The (100) surface of Cs3Ag2Cl3Br2 in I4/mmm (10.2 Å film) was studied in HISS (remark: doubtful: it includes the strain energy of another functional's geometry), where its γ_surf equals 0.1 J m⁻².
Within r²SCAN+SOC, HgBiAs (11-20) in P3m1 (10.2 Å film) (remark: doubtful: it includes the strain energy of another functional's geometry) is found to have a γ_surf of 0.2 J m⁻².
The Cd_{Mg} defect in CaMg4Sn3 in P4/mmm (6.25% Cd) was studied in DFT-PBEsol, where its density of electronic states g(E) within roughly 0.4 eV on either side of the Fermi level equals 0.280 states/eV per atom.
Within DFT (r2SCAN), the V_{C}⁰ defect in Ti4SnC2Se in P-6m2 (32-atom cell, from the pure elements) is found to have a ΔEf of 3.3 eV.
A nanosheet of TaTi2Sn2Se10 in C2/m (1 layer) was studied in r²SCAN+D3(BJ), where its vacuum work function equals 5.5 eV.
Within mBEEF, a (110)-oriented film of Ti2MoAl (about 14 Å thick, with W for the outermost Ti) is found to have a vacuum work function of 5.0 eV.
The Pd_{Sb}⁰ defect (9-fold site) in SrPd6Sb4 in P-6m2 (33-atom cell, from the pure elements) was studied in LAK (remark: doubtful: it includes the strain energy of another functional's geometry), where its ΔEf equals 1.3 eV.
BaPdP in P6_3/mmc was studied in MACE-MPA-0 (machine-learned potential), where its average volume per atom equals 25 Å3/atom.
K4I3Cl in Pm-3m was studied in LAK, where its ΔEf equals -1.9 eV atom⁻¹.
Within r²SCAN+SOC, Nb10CuRh in C2/m (remark: doubtful: the cell and its end members may not have kept one structure) is found to have a mixing energy relative to Nb5Rh and Nb5Cu in the Cmmm structure of 2.799 meV atom⁻¹.
LaTaSi3 in P63/mmc was studied in DFT-PBEsol, where its average volume per atom equals 19 Å3/atom.
The V_{I}⁰ defect in TlMnAsI6 in P312 (27-atom cell, from the pure elements) was studied in hybrid DFT (HSE06), where its ΔEf equals 1.5 eV.